Computed values

Q: What does DFT (r2SCAN) give for monoclinic LiAg2F6 in #7?
A: The average volume per atom is 13 Å3/atom.

Task: estimate the AFQMC on cohesion (with the RPA's size correction) result for trigonal PbMg(TeO3)2 in #164.
Answer: atomisation energy per atom calculated with AFQMC 4.08 eV per atom and proportion of the cohesion energy arising from correlation effects 55 %

Task: estimate the PBEsol+DMFT at 600 K with a fixed double counting result for orthorhombic Co4Te3Se in #25 (double counting: fixed, kelvin: 600).
Answer: percentage of magnetic-ion-derived states at the poorer edge of the DMFT gap Eg, reported as 0 if Eg is zero or set by a wide band 0.0 %

Task: estimate the DFT (PBE) result for C14 Laves phase BaMg2.
Answer: incompressibility 22 GPa

Task: estimate the DFT (r2SCAN) result for trigonal Li2MgCr2O8 in #147.
Answer: average volume per atom 12 Å3/atom

Q: What does DFT (r2SCAN) give for monoclinic Cs2SiSe3 in #12?
A: The E_form is -1.2 eV per atom.

Task: estimate the DFT (r2SCAN) result for SrAlGe in P-6m2.
Answer: incompressibility 52 GPa

Q: What does PBEsol+DMFT at 600 K give for Sr2CoO3 in C2/m (double counting: following, kelvin: 600)?
A: The percentage of magnetic-ion-derived states at the poorer edge of the DMFT gap Eg, reported as 0 if Eg is zero or set by a wide band is 38 % and the mean long-time local moment on cobalt in dynamical mean-field theory is 2.8 μB.

Task: estimate the DFT (r2SCAN) result for cubic DyRh4Pb in #216 (remark: 4f moments left out).
Answer: net magnetization 0.0 μB/atom

Task: estimate the r2SCAN+U result for rhombohedral Pr4CoIr3O14 in #166 (non-spin-polarized).
Answer: ρ 8.47 g/cc and density of states at the Fermi level 0.475 per eV per atom

Q: What does DFT (r2SCAN) give for tetragonal ZrMnSn in #129?
A: The ρ is 7.17 g/cc, the decomposition energy ΔEd (compound minus competing phases) is 29 meV per atom, the cohesion energy is 4.46 eV per atom and the density of states at the Fermi level is 0.49 per eV per atom.

Q: What does DFT (PBE) give for cubic sodium borohydride in #215?
A: The theoretical smallest direct gap is 5.66 eV.

Task: estimate the DFT (r2SCAN) result for hexagonal LiCa2P in #194.
Answer: net magnetization 0.0 μB/atom

Q: What does DFT (r2SCAN) give for rhombohedral NeSi3O6 in #166?
A: The net magnetization is 0.0 μB/atom.

Task: estimate the DFT (r2SCAN) result for tetragonal LaRu2Ga2 in #139.
Answer: excess of occupied over unoccupied states in the immediate vicinity of EF 35 % and density of states on the low-DOS side of the Fermi energy 0.47 per eV per atom

Task: estimate the r2SCAN+rVV10 result for tetragonal CsAuCl3 in #114.
Answer: theoretical bandgap 1.9 eV